Crystal & Symmetry & System & Theory & Remark & Result & observed \\
\hline
monoclinic TaW2S6 & Cm, #8 & - & r2SCAN+D3(BJ) & - & density of states within about 0.4 eV of the Fermi level 0.265 states/eV per atom & - \\
Ru2PtNiAl4 & P4mm & (110) surface, 10.6 Å film & r2SCAN & - & mean distance to the nearest neighbour 2.502 Å; distance between the film's outermost nuclei 8.611 Å; shortest distance between two atoms 2.372 Å & - \\
trigonal CdCo2F6 & P-31m, #162 & - & HSE06 & - & net magnetic moment 0.7 μB/atom & - \\
Ca2Ir2Al3 & C2/m & - & r2SCAN+rVV10 & - & volume 20 Å³/atom & - \\
monoclinic zinc molybdenum oxide & C2/m, #12 & - & HSE06 & - & lattice constant a 10.35 Å; lattice constant b 9.366 Å; lattice constant c 7.015 Å & - \\
monoclinic Fe3Pt6Mn2Ni & C2/m, #12 & - & PBEsol & not the ground state & volume 14 Å³/atom & - \\
monoclinic Na2CdSiSe2S2 & C2, #5 & - & PET-OMAD-S (machine-learned potential) & - & formation energy -0.8 eV/atom & - \\
monoclinic CaBiBS4 & C2/m, #12 & two-dimensional crystal, 2 layers & HISS+SOC & - & theoretical band gap 3.0 eV & - \\
tetragonal Sr4Bi2Sb & I-42d, #122 & neutral point defect V_Bi, 28-atom cell & TM & - & density of states within about 0.4 eV of the Fermi level 0.475 states/eV per atom & - \\
tetragonal ZrPd3(100) slab & I4/mmm, #139 & 7.9 Å film & r2SCAN & - & mean distance to the nearest neighbour 2.743 Å; distance between the film's outermost nuclei 5.963 Å; shortest distance between two atoms 2.718 Å & - \\
Na3LaCl6 & R-3 & neutral Na vacancy (site 1 of 2), 30-atom cell & N12 & - & net spin moment of the cell 1 μB; largest spin moment on one atom 0.122 μB & - \\
Y5S6 & C2/m & - & PBEsol & - & theoretical band gap 0.0 eV & - \\
MgCdAgInS4 & Cm & - & MS2 & - & theoretical band gap 0.7 eV & - \\
tetragonal platinum(110) slab & I4/mmm, #139 & 21.3 Å film & HSE06 & doubtful: it includes the strain energy of another functional's geometry & surface energy 1.5 J/m2 & Pt (Fm-3m): mean surface energy 2.28 J/m² (polycrystal) \\
Ba2Pd4As3Bi & C222 & Ag substituting for Pd (site 2 of 3), 1 in 12 & HISS & - & density of states within about 0.4 eV of the Fermi level 0.395 states/eV per atom & - \\
monoclinic Cu6Zn5Ge & P2/m, #10 & neutral point defect V_Cu (next to 4 Cu, 2 Ge and 6 Zn), 24-atom cell, from the pure elements & PBEsol & - & formation energy 0.5 eV & - \\